Simulation summary

tetragonal SrPdCl4 (I4/mcm)
functional: r2SCAN meta-GGA
atomic volume: 25.5 Å³/atom

H–Si–O–Si–OCH3 dimers at +2% strain
functional: VASP (PBE, initial state)
O 1s BE shift: -0.16 eV
Si 2p core-level shift of the left atom: 0.46 eV
Si 2p chemical shift for the right-hand atom: 0.80 eV

Ba2CaPd2 (R-3), (10-11) surface
functional: r2SCAN meta-GGA
γ_surf: 0.44 J m⁻²

30 um 3C-BN with 2E15/cm3 doping
functional: GGA-PBEsol
energy above the parent binary compounds: 0.0 meV/atom

monoclinic Ba2SiSe4 (P21/m)
functional: r²SCAN+rVV10
atomic volume: 30.0 Å³/atom

+1.5%-strained H2N–Si–Si–CN dimer configuration
functional: GGA-PBE
combined strain and steric hindrance energy: -0.05 eV per dimer
ionisation energy: 5.72 eV

YNiGeSi (Cmcm), (131) surface
functional: PET-MAD (on structures that it relaxed, not DFT)
Ea(H2(g) dissociative adsorption, MLIP//MLIP): 0.00 eV
dissociation barrier of adsorbed H2 (MLIP, on MLIP-relaxed structures): 0.26 eV

rhombohedral TiNI (R-3m)
functional: r²SCAN+D4
formation energy from the elements: -1.28 eV atom⁻¹

PrPt2B (P6222), (11-21) surface
functional: RPBE
ΔE_CH3* (RPBE): 0.47 eV
RPBE-calculated carbon adsorption energy ΔE_C*: 2.47 eV
relative adsorption energy Ead(C) − Ead(CH3) at the RPBE level: 2.01 eV

monoclinic Lu3InSe6 (C2/m)
functional: r²SCAN+rVV10
atomic volume: 26.3 Å³/atom

(210)-oriented orthorhombic ZrNiP surface (Pnma)
functional: PET-MAD (on structures that it relaxed, not DFT)
Ea(NH3(g) dissociative adsorption, MLIP//MLIP): 0.00 eV
dissociation barrier of adsorbed NH3 (MLIP, on MLIP-relaxed structures): 1.10 eV

orthorhombic CrO3 (Ama2)
functional: r2SCAN meta-GGA
formation energy from the elements: -1.64 eV atom⁻¹
measured: formation enthalpy = -579.9 kJ/mol (298 K)

orthorhombic BiCd2O2(PO4) (Cmc21)
functional: r2SCAN meta-GGA
volumetric mass density: 6.94 g/cm^3
E_compound − E_competing phases: -21 meV/atom
cohesive energy Ec: 4.29 eV atom⁻¹

Li2EuS2 (P-3m1)
functional: r2SCAN meta-GGA
volumetric mass density: 3.87 g/cm^3
E_compound − E_competing phases: 27 meV/atom
cohesive energy Ec: 4.11 eV atom⁻¹

triclinic Y4Zr3O12 (P-1)
functional: r²SCAN+U, scaled to measurement
Mn⁴⁺ ²E emission energy (r2SCAN+U): 1.88 eV

K2BaSnTe4 (I-42m), face: (0 0 1)
functional: r²SCAN+rVV10
area fraction of {001} facets in the Wulff shape: 3 %

monoclinic TaSI2 (C2/m)
functional: HSE06+D3
atomic volume: 29.8 Å³/atom

(10-12)-oriented hexagonal BaAuBi surface (P63/mmc)
functional: r²SCAN+rVV10
work function φ: 3.44 eV

(010)-oriented monoclinic Lu3SbSe6 surface (C2/c)
functional: r²SCAN+rVV10
γ_surf: 0.29 J m⁻²

InAs: the InAs(110) surface with 1 O and 2 S added, structure 2c2626
functional: our DFT code (PBEsol)
energy relative to the initial configuration: -2.86 eV

trigonal LaMn2O6 (P-31m)
functional: r²SCAN+U
maximum on-site magnetic moment: 2.46 μ_B
magnetic polarization J: 0.53 T
magnitude of the spin polarization at the Fermi level: 100 %
energy by which FM order is favored over the best competing order: 24 meV per magnetic atom

cubic LiLu2Ir (Fm-3m)
functional: r2SCAN meta-GGA
formation energy from the elements: -0.69 eV atom⁻¹

Na2Ti2As2H (I4/mmm)
functional: r²SCAN+rVV10
volumetric mass density: 4.00 g/cm^3
E_compound − E_competing phases: -4 meV/atom
cohesive energy Ec: 3.72 eV atom⁻¹
electronic density of states at the Fermi level N(EF): 0.28 per eV per atom

(011)-oriented orthorhombic LaZn2 surface (Imma)
functional: RPBE
RPBE-calculated nitrogen adsorption energy ΔE_N*: -1.05 eV

monoclinic Ba16Mn16O41 (C2/m)
functional: r²SCAN+U
volumetric mass density: 6.09 g/cm^3
E_compound − E_competing phases: 34 meV/atom
electronic density of states at the Fermi level N(EF): 0.09 per eV per atom

(001)-oriented tetragonal CsCaAs surface (P4/nmm)
functional: r²SCAN+rVV10
ionization energy: 2.14 eV

SiC: 4H-SiC with 2 N and 1 H added, and 3 C removed, in charge state +1, structure 066c8f
functional: our DFT code (PBEsol)
energy relative to the initial configuration: -0.07 eV

hexagonal DyNiAl (P-62m)
functional: r2SCAN meta-GGA
atomic volume: 17.8 Å³/atom

beta-SnF2
functional: r2SCAN meta-GGA
net magnetic moment μ: 0.00 μB/atom

Na3As-type Na3Sb
functional: r²SCAN+rVV10
calculated band gap Eg: 0.98 eV
measured: band gap = 1.1 eV (α)

In3Te2Se2 (R-3m)
functional: r²SCAN+rVV10
volumetric mass density: 6.44 g/cm^3
E_compound − E_competing phases: 37 meV/atom
cohesive energy Ec: 3.12 eV atom⁻¹
electronic density of states at the Fermi level N(EF): 0.18 per eV per atom

niobium-doped WS2 with a dopant concentration of 10^20.65 cm⁻³, annealed at 600 °C after growth at 600 °C, an anion share of 0.6 and a hydrogen partial pressure of 10^−3.5 bar
functional: our DFT code (r²SCAN)
remark: hydrogen from H2 or its compound with the anion, whichever gives it the lower chemical potential
log10 of the hole concentration in cm⁻³: 20.65
acceptor level EA: 0.110 eV
log10 of the solubility limit in cm⁻³: 20.33
solute supersaturation Δμ: 0.172 eV